| compound | space group | theory | 1D u_rms (Mg, 298 K, HSE06) [Å] | average vibrational frequency of Mg (HSE06) [1/cm] |
|---|---|---|---|---|
| MgFeSn2O6 | P1 | harmonic phonons in HSE06 (with PBEsol+U's Born charges) | 0.077 | 299 |